Within r2SCAN with HSE06 band edges, an Al_Mg center in ordered Mg0.75Zn0.25O (Cm, #8) (crystallographic site 2a located at 0.25, 0, 0.92) is found to have a transition level above valence band (+1/0) of 4.21 eV and a transition level below conduction band (+1/0) of 0.11 eV. Within HSE06, B on Ga's site next to Mg on Ga's site in wurtzite GaN (P63mc) is found to have a binding energy (positive if they attract) (Fermi level at the valence band's top) of 0.52 eV, a binding energy (positive if they attract) (Fermi level at mid-gap) of 0.11 eV, a binding energy (positive if they attract) (Fermi level at the conduction band's bottom) of 0.11 eV and a binding energy (positive if they attract) (between neutral defects) of 0.57 eV. A Se_Cd center in ordered Mg0.5Cd0.5Se (P-4m2, #115) (in the growth regime where the defect forms most readily) was studied in r2SCAN+rVV10 with HSE06 band edges, where its formation energy with Fermi level at valence band top (charge +2) equals 0.67 eV, its formation energy with Fermi level at valence band top (charge +1) equals 0.96 eV, its formation energy with Fermi level at valence band top (charge 0) equals 1.69 eV, its formation energy with Fermi level at valence band top (charge -1) equals 3.66 eV and its formation energy with Fermi level at valence band top (charge -2) equals 5.65 eV. the A15 Zr3Au (100) surface (terminated by half a plane of Zr, with Zr2Au beneath) was studied in r²SCAN, where its outer atoms move out from slab middle (Zr) equals -0.17 Å.